First-principles data

At the HSEsol level, SrCu<sub>2</sub>O<sub>3</sub> [Cmmm, orthorhombic] shows a mean density of states in a window of roughly ±0.4 eV centred on E<sub>F</sub> of 0.235 states/eV per atom.

According to DFT-PBEsol, a Cu dopant on a Ni site in CaNi<sub>2</sub>O<sub>5</sub> [Pmmn, orthorhombic] (1 in every 8 substituted) has a mean density of states in a window of roughly ±0.4 eV centred on E<sub>F</sub> of 0.509 states/eV per atom, a degree of spin polarisation around E<sub>F</sub> of -12.46 %, a total magnetic moment per cell of 3.831 μB and a maximum atom-resolved spin moment of 0.593 μB.

According to mBEEF, Sc<sub>3</sub>VRu<sub>4</sub> [P4/mmm, tetragonal] has a mean density of states in a window of roughly ±0.4 eV centred on E<sub>F</sub> of 0.509 states/eV per atom.

According to r²SCAN+D3(BJ)+SOC, neutral H at an interstitial site in Nb<sub>2</sub>IrRh [P4/mmm, tetragonal] (supercell size: 32 atoms) has a mean density of states in a window of roughly ±0.4 eV centred on E<sub>F</sub> of 0.761 states/eV per atom.

According to DFT (LDA), YSc<sub>2</sub>GaC [P4/mmm, tetragonal] has a mean density of states in a window of roughly ±0.4 eV centred on E<sub>F</sub> of 0.453 states/eV per atom.

According to DFT-r2SCAN, TiSn<sub>2</sub>PtS<sub>8</sub> [P2/m, monoclinic] has a mean density of states in a window of roughly ±0.4 eV centred on E<sub>F</sub> of 0.157 states/eV per atom.

At the DFT-HSE06 level, La<sub>6</sub>AuIn<sub>2</sub> [P-62m, hexagonal] shows a mean density of states in a window of roughly ±0.4 eV centred on E<sub>F</sub> of 1.058 states/eV per atom.

At the DFT-PBEsol level, a Ta dopant on a Nb site in NbRu<sub>2</sub>Pt [P4/mmm, tetragonal] (1 in every 8 substituted) shows a mean density of states in a window of roughly ±0.4 eV centred on E<sub>F</sub> of 0.772 states/eV per atom.

According to HSE12s, an Ag dopant on an Ir site (site 2 of 3) in La<sub>2</sub>Ir<sub>5</sub>B<sub>4</sub> [Fmmm, orthorhombic] (1 in every 15 substituted) has a mean density of states in a window of roughly ±0.4 eV centred on E<sub>F</sub> of 0.288 states/eV per atom.

According to WC, a Sc dopant on a Zr site in hexagonal zirconium monophosphide (25% Sc doping) has a mean density of states in a window of roughly ±0.4 eV centred on E<sub>F</sub> of 0.359 states/eV per atom.

According to r²SCAN+rVV10, a Sb dopant on a Se site (site 6 of 8) in ordered Hf<sub>0.5</sub>Zr<sub>0.5</sub>TaSe<sub>4</sub> [Cm, monoclinic] (1 in every 16 substituted) has a mean density of states in a window of roughly ±0.4 eV centred on E<sub>F</sub> of 0.358 states/eV per atom.

According to r²SCAN+SOC, a neutral vacant La site in La<sub>2</sub>PdZn<sub>4</sub>Ga<sub>3</sub> [P-4m2, tetragonal] (supercell size: 30 atoms) has a mean density of states in a window of roughly ±0.4 eV centred on E<sub>F</sub> of 0.399 states/eV per atom.

At the DFT-r2SCAN level, the neutral In self-interstitial in ZrPdIn<sub>2</sub> [P4/mmm, tetragonal] (supercell size: 32 atoms) shows a mean density of states in a window of roughly ±0.4 eV centred on E<sub>F</sub> of 0.417 states/eV per atom.

According to HSEsol, a neutral Si vacancy in Sc2CoSi2 [P4/mbm] (30-atom cell) has a mean density of states in a window of roughly ±0.4 eV centred on E<sub>F</sub> of 0.504 states/eV per atom.

According to DFT-HSE06, Na substituting for Sr in SrHgSn [Cmc21] (1 in 8) has a mean density of states in a window of roughly ±0.4 eV centred on E<sub>F</sub> of 0.147 states/eV per atom.

At the AM05 level, Ti5Ru6Al [Immm] shows a mean density of states in a window of roughly ±0.4 eV centred on E<sub>F</sub> of 0.357 states/eV per atom.

At the DFT-HSE06 level, ZrNi<sub>3</sub>Zn<sub>2</sub> [P-3m1, trigonal] shows a mean density of states in a window of roughly ±0.4 eV centred on E<sub>F</sub> of 0.487 states/eV per atom.

According to DFT (LDA), a neutral Mo-on-As antisite in MoPAs [C2/m, monoclinic] (supercell size: 36 atoms) has a mean density of states in a window of roughly ±0.4 eV centred on E<sub>F</sub> of 0.417 states/eV per atom.

At the r²SCAN+D3(BJ) level, an O dopant on a N site (site 2 of 2) in Hf<sub>2</sub>Ti<sub>3</sub>N<sub>4</sub> [P-3m1, trigonal] (1 in every 16 substituted) shows a mean density of states in a window of roughly ±0.4 eV centred on E<sub>F</sub> of 0.412 states/eV per atom.

According to mBEEF, a neutral Ru-on-W antisite in TiNbWRu [Pmmm] (32-atom cell) has a mean density of states in a window of roughly ±0.4 eV centred on E<sub>F</sub> of 0.544 states/eV per atom.

At the r²SCAN+D3(BJ) level, a neutral Se-on-Mo antisite (site 1 of 3) in NbMo<sub>3</sub>S<sub>2</sub>Se<sub>6</sub> [Cm, monoclinic] (supercell size: 24 atoms) shows a mean density of states in a window of roughly ±0.4 eV centred on E<sub>F</sub> of 0.412 states/eV per atom.

According to r²SCAN+rVV10, a neutral vacant Ag site (site 1 of 2) in PtNi<sub>2</sub>Ag<sub>3</sub>O<sub>6</sub> [C2/m, monoclinic] (supercell size: 36 atoms) has a mean density of states in a window of roughly ±0.4 eV centred on E<sub>F</sub> of 0.205 states/eV per atom, a degree of spin polarisation around E<sub>F</sub> of 85.30 %, a total magnetic moment per cell of 8 μB and a maximum atom-resolved spin moment of 1.593 μB.

At the DFT-r2SCAN level, a Co dopant on a Pt site in L12 PtCu<sub>3</sub> (1 in every 8 substituted) shows a mean density of states in a window of roughly ±0.4 eV centred on E<sub>F</sub> of 0.427 states/eV per atom, a degree of spin polarisation around E<sub>F</sub> of -9.54 % and a maximum atom-resolved spin moment of 1.936 μB.

At the DFT-r2SCAN level, a Cu dopant on an Au site in Ni<sub>2</sub>AuIn [P4/mmm, tetragonal] (1 in every 8 substituted) (remark: doubtful: the average over energy may be far from the value at the Fermi level itself, and can even change the other way) shows a mean density of states in a window of roughly ±0.4 eV centred on E<sub>F</sub> of 0.534 states/eV per atom.